Computed values

Pt6AgSn in P4/mmm | r2SCAN | σ_abs/V for a small spherical nanoparticle in water at λ = 400–700 nm: 14 μm²/μm³ | σ_abs/V for a small spherical nanoparticle in water at λ = 700–1350 nm: 4.1 μm²/μm³
SrCa2MgPd in P4/mmm | r2SCAN | Bader partial charge averaged over Mg sites: 0.76 e | Bader partial charge averaged over Pd sites: -3.62 e
LaIrPt in P-6m2 | r2SCAN | σ_abs/V for a small spherical nanoparticle in water at λ = 400–700 nm: 9.3 μm²/μm³ | σ_abs/V for a small spherical nanoparticle in water at λ = 700–1350 nm: 2.0 μm²/μm³
Sc3PTe in P21/m | r2SCAN | magnetic moment: 0.0 μB/atom
Ag2AsPSe4 in P1 | r2SCAN+rVV10 | effective electron mass at 9° to the a direction: 0.40 m0 | electron effective mass me* at 19° to [011]: 0.47 m0 | electron effective mass me* at 17° to [01−1]: 1.2 m0
TbCuS2 in P21/c | HSE06 (remark: 4f levels left out) | calculated smallest direct gap: 2.18 eV
Sr5CaS6 in C2/m | r2SCAN+rVV10 | electric field gradient Vzz at Ca: -0.081 ×10²¹ V/m² | electric field gradient asymmetry η at the calcium nucleus: 0.57 | absolute value of the nuclear quadrupole coupling constant of calcium: 0.080 MHz | highest Ca NQR frequency: 0.017 MHz
Ba4Ag3 in R-3m | r2SCAN | width of the hyperbolic region: 0.00 eV | mean ε2 over 800–2500 nm (interband only, no Drude term): 24
Zn2Al3CrO8 in R-3m | r2SCAN+U | magnetic moment: 0.0 μB/atom
Sc3Ir2Ag in P4/mmm | r2SCAN | Re(ε) at 633 nm: -6.0 | imaginary relative permittivity (2nk) at 633 nm: 12
Ba2(BO3)Br in P-3m1 | r2SCAN shifted to the HSE06 gap | optical absorption edge at 1 μm⁻¹ (direct transitions only): 5.83 eV | calculated energy difference ΔE (absorption onset minus band gap): 0.94 eV | optical absorption edge at 10 μm⁻¹ (direct transitions only): 6.81 eV | α at 589 nm (direct transitions only): 0.00 per μm | limiting efficiency of a 0.5-micrometre-thick solar cell based on the direct absorption spectrum: 0.0 %
TiMn2 in P63/mmc | r2SCAN | L*: 79 | CIELAB red-green coordinate a*: 2 | colour coordinate b*: 2 | CIELAB chroma: 3
Rb3NaAu2Sb2 in Pm | r2SCAN+rVV10 | effective hole mass along a direction tilted 20° from the normal to the a–b plane: 1.7 m0 | b-axis hole mass mh,b: 2.1 m0 | valence-band hole effective mass at an angle of 20° to a: 3.5 m0
CaY2ScSe4 in P2/m | r2SCAN | formation energy: -2.0 eV atom⁻¹
K4U3MoO12 in I4/mmm | r2SCAN+U | average atomic basin volume of potassium from Bader analysis: 17.8 Å^3 | average atomic basin volume of uranium from Bader analysis: 14.3 Å^3 | average atomic basin volume of molybdenum from Bader analysis: 13.2 Å^3 | average atomic basin volume of oxygen from Bader analysis: 14.7 Å^3
Cu3CoS4 in P-43m | HSE06 | calculated VBM–CBM gap: 0.0 eV